Simulation summary

crystal; method; distance to the nearest Cu atom (at the easiest hop's saddle) [Å]; height above the clean surface's outermost atom (at the easiest hop's saddle) [Å]; Bader charge (at the easiest hop's saddle) [e]; magnitude of its Hirshfeld spin moment (at the easiest hop's saddle) [μB]
single Ir atom adsorbed on Cu(110) at a biaxial strain of −3%; r2SCAN+rVV10; 2.40; 0.99; -0.59; 0.00